First-principles data

Crystal & Symmetry & System & Functional & Remark & Result \\
\hline
amorphous InGaZnO_x (In/Ga/Zn molar ratio 2/1/2) & - & O atom (of a hydroxyl; neighbours Ga at 1.90 Å (which has 4 O), Zn at 2.06 Å (4 O), Zn at 2.24 Å (5 O); H at 1.008 Å; 1.01 Å from the defect) at interstitial H (charge -1; as a hydroxyl; nearest metals Zn at 2.3 Å, Ga at 2.5 Å, Ga at 2.5 Å, Zn at 2.6 Å and Zn at 2.8 Å) & r²SCAN ΔSCF & a learned potential made the glass; metals trap two of the electrons, and in HSE06 such forms are almost never as stable as charge +1; without the cell's charged background, about 0.2 eV higher per unit of positive charge & O 1s core-level binding energy shift relative to the O average in the defect-free film 1.33 eV \\
isolated Sn⁰–Tl⁰ atom pair & - & lowest-energy state found, classical scattering from the repulsive branch, Sn incident on Tl at rest, as a function of laboratory energy & scalar-relativistic r²SCAN & not checked against measurements & nuclear stopping cross section at 158 eV 431 eV Å²; nuclear stopping cross section at 474 eV 861 eV Å²; nuclear stopping cross section at 1581 eV 1660 eV Å²; nuclear stopping cross section at 4742 eV 2800 eV Å² \\
hexagonal molybdenum phosphide (MoP) & P$\bar{6}$m2, #187 & free-standing (10$\bar{1}$0) nanofilm (thickness 0.84 nm), 6 atomic layers thick, different top and bottom surfaces, ordered adsorption of F (9.7 atoms/nm²) on the P-terminated top only, conduction along [0001] at 300 K & PBEsol on rescaled r²SCAN geometries & not checked against measurements & Sharvin conductance per unit width 8.40 G₀/nm; area-normalized ballistic conductance 0.779 ×10¹⁵ S/m²; ballistic conductance per area normalized to the bulk value 1.03; σ/σ$_{bulk}$ (same constant τ) 0.567; ballistic conductance ratio G/G$_{clean}$ (same crystallographic direction) 0.968 \\
an isolated pair of neutral Ca and Se atoms & - & lowest electronic state found, spin-unrestricted & scalar-relativistic r²SCAN & - & ⟨S²⟩ value at R = 0.25 Å 0.00; ⟨S²⟩ value at R = 0.3 Å 0.00; ⟨S²⟩ value at R = 0.35 Å 0.00; ⟨S²⟩ value at R = 0.4 Å 0.00; ⟨S²⟩ value at R = 0.45 Å 2.01; ⟨S²⟩ value at R = 0.5 Å 2.01 \\
clean (100)-oriented TiN surface & - & bis(ethylcyclopentadienyl)ruthenium adsorbed on a full inhibitor layer of methanethiol (bound by MeSH → CH3S* + ½ H2; 6.2 per nm²), supercell area 1.78 nm², p$_{gas}$ = 10 Pa & transition-state theory on optB88-vdW//r²SCAN+rVV10 & not checked against measurements; with estimated vibrations & log10 of the equilibrium site occupancy (fraction of sites) by the intact molecule at 250 °C, neglecting reactions -6.4 \\
a-GaZnO (Ga:Zn = 1:5) & - & Ga atom (bonded to 4 O at 1.79 to 1.86 Å), defect-free, melt-quenched sample 1 & HSE06 on r²SCAN geometries & such values missed their lab check; a learned potential made the glass & gallium-71 quadrupolar coupling C_Q -7.1 MHz \\
the gas-phase reaction AlH(CH3)2 → Al(CH3) + CH4 & - & - & rev-vdW-DF2//PBE0-D3(BJ) & not checked against measurements & molar enthalpy of reaction at 298 K 94.6 kJ mol⁻¹ \\
gaseous Mo(C2Me2)(CO)3 & - & name: (2-butyne)tricarbonylmolybdenum & ωB97M-V//ωB97X-D3(BJ) & not checked against measurements & EA_ad 1.68 eV \\
amorphous InGaZnO$_4$ cooled from the melt at 3 K/ps & - & In atom (bonded to 5 O; 3.42 Å from the defect) at interstitial H (charge +1; as a hydroxyl; nearest metals Zn at 2.4 Å, Zn at 2.5 Å, In at 2.6 Å, In at 2.8 Å and Ga at 3.3 Å) & HSE06 on r²SCAN geometries & such values missed their lab check, which had only other elements; a learned potential made the glass & C_Q(¹¹⁵In) -199 MHz \\
gas-phase reaction AsH2(tBu) + H2O → AsH(tBu)(OH) + H2 & - & - & PBE0-D3(BJ) & not checked against measurements; the barrier from the reactants' complex may be much higher & enthalpy of activation, ΔH‡, at T = 298 K for a single step, with separated reactants as the zero of enthalpy 214.6 kJ mol⁻¹; entropy of activation at 298 K and 1 bar (elementary step, from separated reactants) -152 J/(mol K) \\
clean Cu(111) & - & reaction RuO4 → RuO4* (between the inhibitors) at a full inhibitor layer of benzotriazole (bound by benzotriazole → C6H4N3* + ½ H2; 4.7 per nm²), less one molecule per cell,, supercell area 1.48 nm², p$_{gas}$ = 10 Pa & transition-state theory on optB88-vdW//r²SCAN+rVV10 & not checked against measurements; from a constrained structure, not a true saddle; the adsorbed precursor is ionized, so this holds only at about one per cell; the inhibitors move aside, over an unknown barrier; the top may be a constrained point on the way into the layer; with estimated vibrations & Arrhenius E$_a$ of the reaction from the adsorbed state at 250 °C 0.26 eV; log10 k$_{fwd}$ (k$_{fwd}$ in s⁻¹, adsorbed reactant) at 250 °C 9.5 \\
Si2N2O & Cmc21 & O on N's site, charge +1, atom: N with 3 Si at 1.70 to 1.74 Å, 2.8 Å from the defect & DFT-r2SCAN & - & ground-state Bader charge of N -2.30 e; Δq$_{Bader}$(N) relative to the pristine bulk 0.01 e \\
BCl$_3$ + Si$_2$H$_6$ → BCl$_2$SiH$_3$ + SiH$_3$Cl (silylation, gas phase) & - & - & ωB97X-D3(BJ) & - & length of the new boron–silicon bond in the first reaction product 2.02 Å; MBO of the newly formed B–Si bond in product 1 0.96; q$_{Hirshfeld}$(B) in product 1 0.07 e; new Si–Cl bond length in the second product 2.05 Å; Si-Cl Mayer BO (bond formed, product 2) 1.13; partial atomic charge of silicon in the second product (Hirshfeld method) 0.34 e \\
amorphous Al$_2$O$_3$ with 7.2×10¹⁴ F atoms/cm² & - & ligand transfer F* + SiHCl(CH3)2 → H* + SiFCl(CH3)2, which hands H to a top Al atom (originally bonded to 2 O and 2 F), 1.11 nm² surface cell & ωB97M-V//r²SCAN+rVV10 & not checked against measurements; one patch of a glass that a learned potential made; the surface is metastable, as it has a lower form & pre-reaction adsorption energy, negative for a bound state -0.92 eV; net reaction energy including product desorption, relative to the separated reactants 0.31 eV; energy of the adsorbed products relative to the separated reactants, before desorption -0.33 eV; energy to desorb the gaseous product 0.64 eV \\
OH⁺ + SnCl(OH)$_2$ + 2e⁻ fragmentation channel of gas-phase SnCl(OH)$_3$ under electron impact & - & - & CCSD(T)//ωB97X-D3(BJ) & not checked against measurements & E$_{th}$ (thermochemical, 0 K) 16.75 eV \\
amorphous SiO$_2$ with 4.1 OH/nm² & - & reaction OH* + HexSH → C6H13S* + H2O (HexSH = hexanethiol), 1.45 nm² supercell & rev-vdW-DF2//r²SCAN+rVV10 & not checked against measurements; one patch of a glass that a learned potential made; the slab has a lower form & ΔE, separated reactants → adsorbed products -0.05 eV; energy of the separated products relative to the separated reactants 0.29 eV; reaction energy between isolated reactants and isolated products, surface annealed 0.17 eV; ΔE$_{des}$ (gaseous product) 0.35 eV \\
adjacent Se vacancies on opposite sides of the layer in free-standing monolayer 1T-HfSe$_2$ & - & - & dielectric-dependent range-separated hybrid r²SCAN & a shallow level, mostly set by the cell's size; depends on the cell's size; such values missed their lab check & (2+/+) defect level above the top of the valence band 1.20 eV; (2+/+) defect level below the bottom of the conduction band 0.85 eV; (+2/+1) charge transition level relative to the vacuum level -5.29 eV; (+/0) defect level above the top of the valence band 1.52 eV; donor ionization energy (+/0) 0.53 eV; (+1/0) charge transition level relative to the vacuum level -4.97 eV \\
β-Si3N4 & P63/m & Hf on Si's site next to Mg on Si's site, charge -2, C1 but nearly Cs symmetry, local vibrational mode: the highest of 4, mostly of atoms other than the defect's Mg & DFT-r2SCAN & - & mode kinetic energy fraction on N at 1.91 Å from the defect Mg atom (higher value of 2 such neighbors) 0.47; fraction of the mode's kinetic energy on an N atom 1.91 Å from the defect's Mg (smaller fraction of 2 such atoms) 0.26 \\
zinc-blende GaP & F-43m & interstitial Ga, in its lowest form at each charge & DFT-r2SCAN & not checked against measurements & relaxation volume for q = +3, E$_F$ at the VBM 24.7 Å3; defect relaxation volume in charge state +3 at E$_F$ = E$_{CBM}$ 15.5 Å3; dΔE_f/dε for (001) in-plane biaxial strain (positive in tension), q = +3, ε$_F$ = 0 at the VBM -155 meV/%; strain sensitivity of the charged-state formation energy at the VBM, q = +3, uniaxial tensile stress along [110], signed per unit tensile strain -76 meV/% \\
slab model of the tetragonal Hf$_{0.5}$Zr$_{0.5}$O$_2$ (001) surface (P42/nmc, free-standing, 6 cation layers) & - & 2 O replaced (2 F for each) per 26 Å² surface cell per side, layer-by-layer Hf/Zr ordering, indices of the 3.6 × 3.6 × 5.2 Å bulk cell & r²SCAN+rVV10 & not checked against measurements; the film left that phase as it relaxed, and what it became depends on the search & area-normalized excess energy ΔE/2A (average of both faces, relative to the crystal and free HF and H$_2$O at 0 K) -1.293 J m-2; excess energy over the bulk monoclinic (P21/c) polymorph and free HF and H$_2$O molecules at 0 K -250.2 meV per cation; ΔE per O → 2 F exchange vs. the bare slab (HF in, H$_2$O out, negative if favorable) -2.396 eV; absolute value of the vacuum-level discontinuity across the film 0.01 eV \\
the reaction CpH* → (Cp)* + H* on Ir(211) & - & - & rev-vdW-DF2 & not checked against measurements & reaction energy relative to isolated adsorbed species, without coadsorbate interactions -0.30 eV \\
Ga vacancy near the interface of Al2O3 on GaN(0001) & - & 6.1 Å into the GaN from interface 1 (Ga-face (0001) GaN against Al$_2$O$_3$), site bonded to 4 N & DFT-HSE06 & one site in one model; this method missed its lab check & effective U for charge state -1 0.42 eV; effective U for charge state -2 0.39 eV \\
zincblende indium phosphide & - & $\mathrm{Sn_{P}}$, charge -1, defect conc. 1E20 cm-3, w/o free-carrier scattering & PBEsol (partly with r²SCAN force constants) + T-matrix and Boltzmann transport & the same calculation in r2SCAN missed its lab check on dopants that give free carriers; the defect's scattering is probably a little low & average phonon-defect scattering rate at 0.5 THz 0.079 ns⁻¹; average phonon-defect scattering rate at 1 THz 4.2 ns⁻¹; average phonon-defect scattering rate at 1.5 THz 92 ns⁻¹; average phonon-defect scattering rate at 2 THz 55 ns⁻¹; average phonon-defect scattering rate at 3 THz 3.2 ns⁻¹ \\
isolated Li⁰–Ar⁰ atom pair & - & lowest-energy state found, zero impact parameter, as a function of c.m. collision energy & scalar-relativistic r²SCAN & not checked against measurements & r$_{min}$ at 1 eV 1.824 Å; r$_{min}$ at 3 eV 1.545 Å; r$_{min}$ at 10 eV 1.247 Å; r$_{min}$ at 30 eV 0.960 Å; r$_{min}$ at 100 eV 0.625 Å; r$_{min}$ at 300 eV 0.4128 Å \\
Mo(110) with its terrace covered by 3.6 Cl per nm² & - & etch step *MoCl2 + *Cl → MoCl3(g) (the Mo is an adatom, and takes Cl from the terrace), 1.12 nm² surface cell & r²SCAN+rVV10 & other bonds change too; the open-shell product is less sure & ΔZPE for the step to the separated products -0.05 eV \\
alpha-molybdenum disilicide & - & $\mathrm{Cu_{Mo}}$ & DFT-PBEsol & not checked against measurements & formation energy relative to the unstrained crystal at -1.5% hydrostatic volume strain 5 meV; formation energy relative to the unstrained crystal at +1.5% hydrostatic volume strain -12 meV; formation energy shift under -2% in-plane biaxial strain on (001) 46 meV; formation energy shift under +2% in-plane biaxial strain on (001) -146 meV; ΔE$_f$ at -1% strain under uniaxial stress along [100] 8 meV; ΔE$_f$ at +1% strain under uniaxial stress along [100] -28 meV \\
monoclinic hafnium oxide & - & $\mathrm{Mn_{i}}$ & DD-RSH-CAM & a lower state may be missing; less sure for a partly filled d or f shell; this method missed its lab check & (3+/2+) defect level above the top of the valence band 3.28 eV; (3+/2+) defect level below the bottom of the conduction band 3.51 eV; (2+/+) defect level above the top of the valence band 4.48 eV; (2+/+) defect level below the bottom of the conduction band 2.30 eV \\
β-gallium oxide & - & $\mathrm{Nb_{Ga}}$, octahedrally coordinated Ga site, q = +2, without phonon-carrier scattering, orientation-averaged & r²SCAN + T-matrix and Boltzmann transport & this method missed its lab check on dopants that give free carriers; the defect's scattering is probably a little low & defect density required to reduce the lattice thermal conductivity by 10% at 300 K 4.2e+19 cm^-3; defect density required to reduce the lattice thermal conductivity by 50% at 300 K 7.5e+20 cm^-3 \\
gaseous SiHFI⁺ & - & singlet, cation of: fluoroiodosilyl radical & ωB97X-D3(BJ) & - & harmonic vibrational wavenumber (mode 1 of 6, in increasing order) 214 1/cm; harmonic vibrational wavenumber (mode 2 of 6, in increasing order) 462 1/cm; harmonic vibrational wavenumber (mode 3 of 6, in increasing order) 528 1/cm; harmonic vibrational wavenumber (mode 4 of 6, in increasing order) 804 1/cm; harmonic vibrational wavenumber (mode 5 of 6, in increasing order) 1031 1/cm; harmonic vibrational wavenumber (mode 6 of 6, in increasing order) 2358 1/cm \\
TiO$_2$ in its rutile form & - & I$\bar{4}$ structure, (001) layer retaining 25% of its full misfit strain on WO$_2$ & r²SCAN+rVV10 & not checked against measurements; its symmetry isn't settled & mean bond distance around Ti 1.957 Å; shortest Ti–ligand distance 1.893 Å; effective coordination number of Ti 5.8; maximum displacement of titanium atoms from their ideal sites 0.10 Å; maximum displacement of oxygen atoms from their ideal sites 0.00 Å \\
atomic H adsorbed on 4H-SiC(000-1), with one H on each top C atom & - & surface coverage 1.02 /nm² & r²SCAN+rVV10 & - & net Bader charge of the adsorbate -0.01 e; vacuum level shift upon adsorption 0.07 eV; absolute net spin population of the adsorbate from Hirshfeld analysis 0.86 Bohr magnetons \\
diamond cubic Si & Fd-3m & interstitial Hf, charge 0, spin 1, about C3v symmetry, nucleus: Si with 4 Si at 2.33 to 2.48 Å and 1 Hf at 2.82 Å, 2.82 Å from the atom with the most spin, mean of 3 alike & DFT-HSE06 & the ground state is unsure; sensitive to the k-mesh & ∫(ρ↑ − ρ↓) dV over the atom's Voronoi cell 0.072 electrons; p contribution to the site's PAW-sphere spin magnetisation 0.012 electrons; d-projected spin magnetization within the atom's PAW sphere 0.003 electrons \\